First-principles data

Calculations on Mo3Au2N2 [P63/mmc, hexagonal] with r²SCAN, quasi-harmonic to first order yield a c-axis CTE at 300 K (r2SCAN) of 9.5 10⁻⁶/K.